Computed values

rev-vdW-DF2 gives NH3 on Cp-precovered Mo(110) (2.3 Cp/nm²) (surface cell area 1.75 nm²) a shortest N-Mo distance (adsorbate N, surface Mo) of 2.31 Å and a d_max(N-H) within the adsorbate of 1.03 Å.